Task: estimate the the study of a defect (r2SCAN, against HSE06's band edges) result for interstitial Si in rock-salt ZnO (space group Fm-3m).
Answer: ΔEf of the defect at midgap under optimal growth conditions for its formation 1.52 eV and ΔEf of the interstitial (EF at mid-gap, μ of the pure element) -2.05 eV

Q: What does the study of a defect (r2SCAN, against HSE06's band edges, with one trapped carrier's self-interaction removed) give for Li_i in Cu2GaAlS4 (space group I-4)?
A: The ΔEf of the defect at midgap under optimal growth conditions for its formation is 1.71 eV and the ΔEf of the interstitial (EF at mid-gap, μ of the pure element) is -0.31 eV.

Q: What does the study of a defect (r2SCAN, against HSE06's band edges) give for Cu_Ga in Ga7AlAs8 (space group F-43m)?
A: The ΔEf of the defect at midgap under optimal growth conditions for its formation is 0.78 eV and the formation energy of the defect on its preferred site (Fermi level at midgap, most favourable chemical potentials) is 0.78 eV.

Q: What does the study of a defect (r2SCAN+rVV10, against HSE06's band edges) give for Sn_S in MoS2 (molybdenum disulphide) (space group P6_3/mmc)?
A: The ΔEf of the defect at midgap under optimal growth conditions for its formation is 1.64 eV.

Q: What does the study of a defect (r2SCAN, against HSE06's band edges) give for Pd_i in InS (indium monosulfide) (space group I4/mmm)?
A: The ΔEf of the defect at midgap under optimal growth conditions for its formation is 1.55 eV and the ΔEf of the interstitial (EF at mid-gap, μ of the pure element) is 0.32 eV.

Task: estimate the the study of a defect (r2SCAN+rVV10, against HSE06's band edges) result for Li on Cd's site in CdIn2SiAs4 (space group I-42m).
Answer: ΔEf of the defect at midgap under optimal growth conditions for its formation 0.41 eV

Q: What does the study of a defect (r2SCAN, against HSE06's band edges) give for Cr on B's site in B (space group Pnnm)?
A: The ΔEf of the defect at midgap under optimal growth conditions for its formation is 4.01 eV.

Q: What does the study of a defect (r2SCAN+rVV10, against HSE06's band edges) give for Cu_i in beta-arsenic tritelluride?
A: The ΔEf of the defect at midgap under optimal growth conditions for its formation is 0.73 eV and the ΔEf of the interstitial (EF at mid-gap, μ of the pure element) is 0.59 eV.

Task: estimate the the study of a defect (r2SCAN, against HSE06's band edges) result for Cu_Mg in MgO (magnesia) (space group Fm-3m).
Answer: ΔEf of the defect at midgap under optimal growth conditions for its formation 0.66 eV

Task: estimate the the study of a defect (r2SCAN+rVV10, against HSE06's band edges, with one trapped carrier's self-interaction removed) result for Li_Mg in MgCd3S4 (space group P-43m).
Answer: ΔEf of the defect at midgap under optimal growth conditions for its formation 0.36 eV

Task: estimate the the study of a defect (r2SCAN, against HSE06's band edges) result for Ga_i in MgCd3O4 (space group P-43m).
Answer: ΔEf of the defect at midgap under optimal growth conditions for its formation -0.76 eV and ΔEf of the interstitial (EF at mid-gap, μ of the pure element) -2.39 eV

Task: estimate the the study of a defect (r2SCAN+rVV10, against HSE06's band edges) result for H_i in Ag2MgSiTe4 (space group I-42m).
Answer: ΔEf of the defect at midgap under optimal growth conditions for its formation 1.52 eV

Q: What does the study of a defect (r2SCAN, against HSE06's band edges) give for Ga_i in Zn2HfO4 (space group C2/m)?
A: The ΔEf of the defect at midgap under optimal growth conditions for its formation is 0.14 eV and the ΔEf of the interstitial (EF at mid-gap, μ of the pure element) is -0.35 eV.

Task: estimate the the study of a defect (r2SCAN, against HSE06's band edges) result for Cu_Al in SrAl4O7 (strontium dialuminate) (space group C2/c).
Answer: ΔEf of the defect at midgap under optimal growth conditions for its formation 0.99 eV

Q: What does the study of a defect (r2SCAN+rVV10, against HSE06's band edges) give for interstitial As in Cd7ZnTe8 (space group F-43m)?
A: The ΔEf of the defect at midgap under optimal growth conditions for its formation is 2.13 eV and the ΔEf of the interstitial (EF at mid-gap, μ of the pure element) is 2.13 eV.

Q: What does the study of a defect (r2SCAN, against HSE06's band edges) give for interstitial C in AgPS (space group Pnma)?
A: The ΔEf of the defect at midgap under optimal growth conditions for its formation is 3.29 eV and the ΔEf of the interstitial (EF at mid-gap, μ of the pure element) is 3.29 eV.